First-principles data

| compound | symmetry | system | functional | theoretical bandgap [eV] |
|---|---|---|---|---|
| C4Br4S3 | #2 | under biaxial strain of +1.5% in the (010) plane, other dimensions fixed | HSE06+D3 | 2.75 |